Computed values

r2SCAN+rVV10 run on CuC4N6 [P42/mnm] finished: magnetic moment = 0.09 μB/atom
HSE run on cubic YBaB12 [#225], substitutional La on the Ba site, 1 out of 4 finished: density of states within about 0.4 eV of the Fermi level = 0.082 states/eV per atom
HSE06+BSE run on rhombohedral V2MgSr2O8 [#166] finished: binding energy of the lowest direct exciton = 1.857 eV, energy of the lowest bright exciton = 3.637 eV, refractive index at 589 nm with excitons = 2.042
GGA-PBEsol run on tetragonal NiPt4Co4 [#139], (110) facet, slab thickness = 11.2 Å finished: density of states within about 0.2 eV of the Fermi level = 1.242 states/eV per atom, spin polarisation near the Fermi level = -62.09 %, largest spin moment on one atom = 2.037 μB
GGA-PBEsol run on orthorhombic Cu2O [#63], (100) facet, slab thickness = 11.0 Å finished: surface energy = 0.31 J/m2
r²SCAN run on tetragonal ZnNiRhHf [#119], substitutional Mo on the Hf site, 1 out of 8 finished: density of states within about 0.4 eV of the Fermi level = 0.411 states/eV per atom
GGA-PBEsol run on trigonal PdCo6Fe [#156], (11-20) facet, slab thickness = 6.3 Å finished: surface energy = 2.53 J/m2
vdW-DF3-opt1 run on TaPd7 [C2/m], Au substituting for Pd (next to 8 Pd and 4 Ta), 1 in 28 (remark: doubtful: it includes the strain energy of another functional's geometry) finished: substitution energy = 0.61 eV